When neutral V_Te (next to 3 Ga) in InGa2TeSe2 (No. 1) (36-atom simulation cell, with respect to the elemental phases) is calculated with HSE06+D3(BJ) (remark: doubtful: it includes the strain energy of another functional's geometry), the energy of formation is 2.64 eV. When Bi4Se4TeS (No. 12) is calculated with LAK (remark: doubtful: it includes the strain energy of another functional's geometry), the enthalpy of formation is -0.26 eV/atom.